Computed values

crystal	case	functional	remark	result
slab of Ge(110) whose top-layer atoms are each capped with one H	etch step (*Ge)(*GeH)2GeH + HF(g) + NH3(g) → (*Ge)(*GeH)2GeF + H2(g) + NH3(g) (HF replacing H, with NH3 as the proton's relay), 1.36 nm² cell	r2SCAN+rVV10	-	zero-point correction to the activation barrier (from the adsorbed state) -0.09 eV; zero-point correction to the transition-state energy (relative to the separated reactants) 0.06 eV; zero-point correction to the co-adsorption energy of both molecules before reaction 0.15 eV; zero-point correction to the reaction energy (from the separated reactants to the separated products) -0.12 eV
amorphous oxide with a metal composition of In:Ga:Zn = 1:1:2	In atom (neighbours O at 2.12, 2.16, 2.17, 2.21, 2.24 and 2.26 Å; nearest metal Zn at 2.94 Å; 4.4 Å from the defect) at an O vacancy (charge +1; the missing O was bonded to 2 In, 1 Ga and 1 Zn; nearest metals Ga at 1.9 Å, In at 2.1 Å, Zn at 2.5 Å, In at 2.7 Å and Ga at 3.0 Å)	r2SCAN	not checked against measurements; a learned potential made the glass; this method's Ga and In couplings were 30 to 70% too small in two measured radicals; the isotropic part lacks core polarization; this form is never the stable one in HSE06	isotropic ¹¹⁵In hyperfine coupling 67.1 MHz; principal ¹¹⁵In hyperfine value (smallest in size) 66.4 MHz; principal ¹¹⁵In hyperfine value (middle in size) 66.7 MHz; principal ¹¹⁵In hyperfine value (largest in size) 68.3 MHz